Nb2TiO6 (space group P-3m1) | DFT-LDA | average DOS within approximately ±0.2 eV of the Fermi level 0.713 states/eV per atom | spin polarization P close to the Fermi level 65.75 % | highest spin moment of any atom 0.609 μ_B
Zr3Ta3Sn4 (space group Amm2) | GGA-PBE | average DOS within approximately ±0.2 eV of the Fermi level 0.415 states/eV per atom